formula & symmetry & theory & result \\
\hline
Mo3Ta(111) slab & P4/nmm & DFT (r2SCAN) & γ_surf 3.23 J m-2 \\
YAgSnSe3 & P3m1 & hybrid DFT (HSE06) & calculated minimum direct band gap 1.93 eV \\